Crystal & System & Theory & Remark & Result \\
\hline
SiOCH model surface of methylated a-SiO2 (2.8 Si-CH3/nm², 1.4 OH/nm²) & reaction C8H18O3P* + H2 → OctPO3H2 + H* at a full inhibitor layer of octylphosphonic acid (bound by OctPO3H2 + OH* → PC8H18O3* + H2O; 0.7 per nm²), simulation cell cross-section 1.45 nm² & optB88-vdW//r2SCAN+rVV10 & r2SCAN+rVV10 missed its lab check on layers' densities and losses; crowded by its periodic images; one patch of a glass that a learned potential made; the slab may have a lower form & surface reaction barrier starting from the adsorbed state 1.65 eV; TS energy relative to separated reactants 1.44 eV \\
Si(100) 2×1 with both atoms of every dimer bearing one Cl & etch step (*Si)SiCl3 → *SiCl + SiCl2(g) (SiCl2 leaving; once the site has reacted with 2 Cl2; Ge in place of one of the site's Si neighbours), 1.18 nm^2 surface supercell & RPBE//r2SCAN+rVV10 & r2SCAN+rVV10 missed its lab check on barriers; includes the strain of a crowded layer & E_act 0.66 eV; transition-state energy relative to the adsorbed products 0.65 eV; effective activation energy Ea,eff (largest uphill climb from any state to a later one, desorption included) 0.66 eV \\
rebonded SB step model of otherwise clean Si(001)-(2 × 1) & reaction Br* + H* → HBr(g) (recombinative desorption) at two neighbouring rebonded atoms at a step's foot (Ge-Br and Ge-H), periodic surface cell, 4.73 nm² & HSE06-D3(BJ)//r2SCAN+rVV10 & r2SCAN+rVV10 missed its lab check on barriers; a structure isn't fully relaxed; no saddle was found; the steps were kept buckled, though a level form with spins is lower in some methods & E_act 2.31 eV \\
amorphous Si3N4 with 4.3 NH2 and 4.3 NH per nm² & reaction N-H* + SiMe2Cl2 → N-SiMe2Cl* + HCl (SiMe2Cl2 = dichlorodimethylsilane), 1.16 nm² cell & rev-vdW-DF2//r2SCAN+rVV10 & r2SCAN+rVV10 missed its lab check on barriers; its edge-sharing tetrahedra may be unusually reactive; one patch of a glass that a learned potential made; the slab has a lower form & surface reaction barrier starting from the adsorbed state 0.58 eV; TS energy relative to separated reactants 0.06 eV \\
clean Cu(111) surface & reaction SiMe2(nBu)(NMe2) → C8H20NSi* + H* (by C-H scission; SiMe2(nBu)(NMe2) = butyl(dimethylamino)dimethylsilane), simulation cell cross-section 1.48 nm² & r2SCAN+rVV10 & this method missed its lab check on barriers; a lower path may exist & surface reaction barrier starting from the adsorbed state 1.17 eV; TS energy relative to separated reactants -0.14 eV \\
pristine monoclinic HfO2(001) & etch step *Hf + *OH + HF(g) → *Hf-F + H2O(g) (HF turning OH into H2O; once the site has reacted with 1 HF), 1.06 nm^2 surface supercell & HSE06-D3(BJ)//r2SCAN+rVV10 & not checked against measurements; a lower path may exist; the surface is metastable, as it has a lower form & E(TS) − E(adsorbed state) 0.69 eV; TS energy relative to separated reactants -0.01 eV; transition-state energy relative to the adsorbed products 0.62 eV \\
TiN(100) surface, no adsorbates or surface termination groups & reaction BH3 → BH2* + H* (dissociative adsorption), periodic surface cell, 1.16 nm² & RPBE//r2SCAN+rVV10 & r2SCAN+rVV10 missed its lab check on barriers; its electronic state is in doubt & barrier height referenced to the adsorbed state 1.61 eV \\
MgAl2O4 in non-crystalline form & reaction Mg-O + H2O → Mg-OH + H-O of one molecule with one Mg-O bond, attack at Mg in 5-fold O coordination, breaking a typical 2.08 Å bond to O, which has 1 Al and 3 Mg nearest neighbors and bond angles of 89°, 109° and 128° with that bond & rev-vdW-DF2 on r2SCAN+rVV10 geometries & barely checked against measurements; a learned potential made the glass; other bonds change too; probably about 0.2 eV too low, to judge by coupled cluster on molecules; the search is unsure in glasses with a metal; includes the molecule's move from another atom, where it may react more easily & Ea (from the molecule's lowest state next to the bond) 0.89 eV \\
pristine tetragonal SrTiO3(001) with TiO2 termination & etch step *OH + *OH → *O + H2O(g) (H2O forming from OH and a neighbouring OH; once the site has reacted with 2 HBr), 1.21 nm^2 surface supercell & HSE06-D3(BJ)//r2SCAN+rVV10 & not checked against measurements; the initial surface may have a lower form & E_act 0.97 eV; transition-state energy relative to the adsorbed products 0.14 eV \\
Ge(100)-(2×1), with one H on each dimer atom & etch step (*Ge)2(*GeH)GeF + HF(g) + H2O(g) → (*Ge)2GeF2 + *GeH2 + H2O(g) (HF breaking the Ge-Ge dimer bond, with H2O as the proton's relay), 1.28 nm² cell & HSE06-D3(BJ)//r2SCAN+rVV10 with a ωB97M-V cluster correction & r2SCAN+rVV10 missed its lab check on barriers & E_act (adsorbed reactants → TS) 1.38 eV; barrier height relative to the separated reactants 0.52 eV; backward activation energy Ea,b (adsorbed products as reference) 1.49 eV \\
model native oxide of Mo: a-MoO3, 4.1 OH nm⁻² & reaction HfCl4 → HfCl3* + Cl*, simulation cell cross-section 1.46 nm² & r2SCAN+rVV10 & this method missed its lab check on barriers; from a constrained structure, not a true saddle; one patch of a glass that a learned potential made & surface reaction barrier starting from the adsorbed state 0.45 eV; TS energy relative to separated reactants -0.71 eV \\
clean Mo(110) surface & reaction pyridine → C5H4N* + H* (by C-H scission), simulation cell cross-section 1.12 nm² & optB88-vdW//r2SCAN+rVV10 & r2SCAN+rVV10 missed its lab check on barriers & surface reaction barrier starting from the adsorbed state 0.78 eV; TS energy relative to separated reactants -1.87 eV \\